crystal	space group	method	states at the Fermi level [per eV per atom]
RhIrZn4Si2	P-6m2	DFT (r2SCAN)	0.16
SrLaMn2O6	Imm2	r²SCAN+U	0.11
ScHf6Zr	Amm2	DFT (r2SCAN)	0.61
Mg3RhIn3Ge2	P-62m	DFT (r2SCAN)	0.30
Ca4Y3S8	C2/m	DFT (r2SCAN)	0.16
La2AgGa7	P-4m2	DFT (r2SCAN)	0.18
Ba2Au4Ga3Ge	P-4m2	DFT (r2SCAN)	0.55
CaAu5Zn2	Immm	DFT (r2SCAN)	0.32
Fe6Ge2N	P4/mmm	DFT (r2SCAN)	0.44
Pt3Cu6Au	P21/m	DFT (r2SCAN)	0.34
TiNb6Mo3	P21/m	DFT (r2SCAN)	0.92
La2AgAuSi2	P-6m2	DFT (r2SCAN)	0.29
ordered TiTe0.5Se1.5	Pm	r²SCAN+rVV10	0.24
Ti4CrZn3	P4/mmm	DFT (r2SCAN)	0.51
Zr2Ag4Zn3	Fmmm	DFT (r2SCAN)	0.43
Sr2Ca4Bi3F2	I4/mmm	r²SCAN+rVV10	0.49